DFT results

At the PET-OMAD-S (machine-learned potential) level, MoPd2Ir (Cmcm) shows a mean atomic volume of 14 Å³/atom.